First-principles data

chlorinated monoclinic HfO2(-111), with 9.2 Cl per nm², reaction Hf* + TMEDA(g) → Hf(TMEDA)* (TMEDA = tetramethylethylenediamine) at a top Hf atom (originally bonded to 4 O and 3 Cl), 1.31 nm² cell
functional: rev-vdW-DF2//r2SCAN+rVV10
remark: not checked against measurements; includes the strain of a crowded layer; may include a rearrangement of the surface
reaction energy ΔE for taking up the ligand: -2.14 eV

LaCl3(10-10), reaction La* + Cl* + Hacac(g) → La(acac)* + HCl(g) at a top La atom (originally bonded to 8 Cl), lateral cell area of 1.96 nm²
functional: HSE06-D3(BJ)//r2SCAN+rVV10
remark: not checked against measurements
reaction energy ΔE for taking up the ligand: -0.27 eV

fluorinated bixbyite In2O3(111) with 3.4 F/nm², reaction In(NMe2)2* + F* + Ga(NMe2)3(g) → In(NMe2)3* + GaF(NMe2)2(g) at a top In atom (originally bonded to 3 O and 3 F), lateral cell area of 1.78 nm²
functional: rev-vdW-DF2//r2SCAN+rVV10
remark: not checked against measurements; a state may be metastable
reaction energy ΔE for taking up the ligand: 0.66 eV

CuCl2(001), reaction Cu* + DME(g) → Cu(DME)* (DME = 1,2-dimethoxyethane) at a top Cu atom (originally bonded to 4 Cl), lateral cell area of 1.67 nm²
functional: HSE06-D3(BJ)//r2SCAN+rVV10
remark: not checked against measurements; a lower magnetic state may exist; a state may be metastable
reaction energy ΔE for taking up the ligand: 0.27 eV

(100) facet of δ-ZnCl2, reaction Zn(CH3CN)* + CH3CN(g) → Zn(CH3CN)2* at a top Zn atom (originally bonded to 4 Cl), lateral cell area of 1.82 nm²
functional: RPBE//r2SCAN+rVV10
remark: not checked against measurements; a state may be metastable
reaction energy ΔE for taking up the ligand: 0.34 eV

HfF4(100), reaction HfBr* + F* + SiBr4(g) → HfBr2* + SiFBr3(g) at a top Hf atom (originally bonded to 6 F), 1.52 nm² cell
functional: rev-vdW-DF2//r2SCAN+rVV10
remark: not checked against measurements; a state may be metastable
reaction energy ΔE for taking up the ligand: -0.01 eV

fluorinated α-Al2O3(0001) with 15.3 F/nm², reaction Al* + F* + iPrOH(g) → Al(OiPr)* + HF(g) at a top Al atom (originally bonded to 3 O and 3 F), lateral cell area of 1.37 nm²
functional: RPBE//r2SCAN+rVV10
remark: not checked against measurements
reaction energy ΔE for taking up the ligand: 0.93 eV

α-AlF3(01-12) plus one AlF3 unit, reaction Al* + NMe3(g) → Al(NMe3)* at the added Al atom (originally bonded to 5 F), lateral cell area of 1.92 nm²
functional: rev-vdW-DF2//r2SCAN+rVV10
remark: not checked against measurements; a state may be metastable
reaction energy ΔE for taking up the ligand: -1.24 eV

fluorinated β-phase Ga2O3(010) with 11.6 F per square nanometre, reaction Ga(OCH3)2* + F* + Si(CH3)3(OCH3)(g) → Ga(OCH3)3* + SiF(CH3)3(g) at a top Ga atom (originally bonded to 3 F and 2 O), lateral cell area of 1.37 nm²
functional: r2SCAN+rVV10
remark: not checked against measurements; a state may be metastable; the surface is metastable, as it has a lower form
reaction energy ΔE for taking up the ligand: -0.43 eV

ZnO(10-10) (wurtzite, P6_3mc, bare surface), reaction Zn(tfac)* + Htfac(g) → Zn(tfac)2* + H* (on O) (tfac = trifluoroacetylacetonate) at a top Zn atom (originally bonded to 3 O), lateral cell area of 1.34 nm²
functional: r2SCAN+rVV10
remark: not checked against measurements; a state may be metastable; crowded by its periodic images
reaction energy ΔE for taking up the ligand: -1.75 eV

HfF4(100), reaction Hf* + F* + Hhfac(g) → Hf(hfac)* + HF(g) at a top Hf atom (originally bonded to 6 F), 1.52 nm² cell
functional: r2SCAN+rVV10
remark: not checked against measurements
reaction energy ΔE for taking up the ligand: -0.82 eV

bare monoclinic ZrO2(-111), reaction Zr(Me2amd)2* + H(Me2amd)(g) → Zr(Me2amd)3* + H* (on O) (Me2amd = N,N'-dimethylacetamidinate) at a top Zr atom (originally bonded to 6 O), 1.33 nm² cell
functional: HSE06-D3(BJ)//r2SCAN+rVV10
remark: not checked against measurements; a state may be metastable; crowded by its periodic images; the last uptake includes an O atom's return to its site
reaction energy ΔE for taking up the ligand: -0.61 eV

(100) surface of β-ZrF4, reaction Zr* + F* + SiI4(g) → ZrI* + SiFI3(g) at a top Zr atom (originally bonded to 6 F), lateral cell area of 1.54 nm²
functional: r2SCAN+rVV10
remark: not checked against measurements
reaction energy ΔE for taking up the ligand: -0.20 eV

bare r-TiO2(110) (r = rutile), reaction Ti(CH3COO)* + CH3COOH(g) → Ti(CH3COO)2* + H* (on O) at a top Ti atom (originally bonded to 5 O), lateral cell area of 1.15 nm²
functional: HSE06-D3(BJ)//r2SCAN+rVV10
remark: not checked against measurements; a state may be metastable; sensitive to the slab's thickness
reaction energy ΔE for taking up the ligand: -0.71 eV

MgF2(110), reaction Mg* + F* + HI(g) → MgI* + HF(g) at a top Mg atom (originally bonded to 5 F), lateral cell area of 1.58 nm²
functional: HSE06-D3(BJ)//r2SCAN+rVV10
remark: not checked against measurements
reaction energy ΔE for taking up the ligand: 0.31 eV

AlOF in amorphous form, reaction Al(hfac)* + F* + Hhfac(g) → Al(hfac)2* + HF(g) at a top Al atom (originally bonded to 4 F and 2 O), reconstructed surface, 1.39 nm² cell
functional: r2SCAN+rVV10
remark: not checked against measurements; a state may be metastable; one site of one small amorphous model
reaction energy ΔE for taking up the ligand: 0.60 eV